{"compound": "Zr in place of Hf at the 180° domain wall on (010) in polar orthorhombic (Pca21) Hf0.5Zr0.5O2", "system": "with the tetragonal pattern kept and the polar layers in register, cations ordered in planes that alternate along c, at -1% biaxial strain across the polar axis, charge 0, defect at (0, 0, 0) of the non-polar parent's cell, one defect per 53 Å² of wall, wall moving with oxygen staying in its cation tetrahedron", "method": "HSE06 on r2SCAN+rVV10 geometries", "remark": "not checked against measurements", "barrier for the wall to step through the defect (easier direction) [eV]": 0.062, "barrier for the wall to step through the defect (harder direction) [eV]": 0.082, "highest overall climb for the wall to pass the defect (easier direction) [eV]": 0.115, "highest overall climb for the wall to pass the defect (harder direction) [eV]": 0.116, "barrier for the same area of wall without the defect [eV]": 0.094}
{"compound": "Ce in place of Zr at the 180° domain wall on (010) in polar orthorhombic (Pca21) ZrO2", "system": "with the tetragonal pattern reversed and the polar layers in register, which is locally Pbca, charge 0, defect at (0, 0, 0) of the non-polar parent's cell, one defect per 54 Å² of wall, wall moving with oxygen crossing the cation plane", "method": "PBEsol on r2SCAN+rVV10 geometries", "remark": "not checked against measurements", "barrier for the wall to step through the defect (easier direction) [eV]": 0.714, "barrier for the wall to step through the defect (harder direction) [eV]": 0.755, "highest overall climb for the wall to pass the defect (easier direction) [eV]": 0.741, "highest overall climb for the wall to pass the defect (harder direction) [eV]": 0.755, "barrier for the same area of wall without the defect [eV]": 0.650}